First-principles data

LDA gives a Ti2Pt3Zn(100) slab (No. 12) (12.3 Å film) a workfunction of 4.0 eV.
HSE predicts that a two-dimensional structure of WSnS4 (remark: doubtful) has a workfunction of 6.2 eV.